DFT results

Calculations on ScInAl2O6 (space group R3) ((0001) plane strained biaxially by -3%) with DFT-PBE yield a CBM effective mass of 0.45 mₑ. Calculations on Sb3As (space group R-3m) ((0001) plane strained biaxially by +3%) with DFT-PBE yield a strain energy of 14.85 meV per atom and an avg. in-plane stress (+ = tension) of 2.534 GPa.